formula & space group & case & theory & result \\
\hline
SiNbAlC & P$\bar{3}$m1 & - & DFT-LDA & theoretical band-gap energy 0.00 eV \\
Ba2TiReO6 & Fm-3m & - & DFT (PBEsol) & net magnetic moment μ 0.04 Bohr magnetons per atom \\
AlB$_5$N$_6$ & P$\bar{6}$2m & under 0.5 GPa & GFN1-xTB (tight binding) & mean atomic volume 9.9 Å3/atom \\
PbZrBr6 & P312 & - & rev-vdW-DF2 & E$_f$ -1.48 eV atom⁻¹ \\
Cu2InGaO4 & P-3m1 & -1.2% biaxial strain in the (0001) plane & DFT (PBEsol) & strain energy per atom 2.749 meV atom⁻¹; mean in-plane stress σ$_∥$ (positive = tensile) -2.712 GPa \\
HfSnSi$_2$O$_8$ & Pm & (001) biaxial strain, ε = +3% & DFT (PBEsol) & orientationally averaged effective hole mass (harmonic average) 1.742 mₑ; mean in-plane stress σ$_∥$ (positive = tensile) 9.583 GPa \\
CaZnC2O6 & R-3 & - & GW (G0W0@PBE) & theoretical E$_g$ (direct) 7.875 eV \\
Sc$_2$Ge$_2$S$_5$ & - & 2D sheet & r2SCAN meta-GGA & EA 4.99 eV \\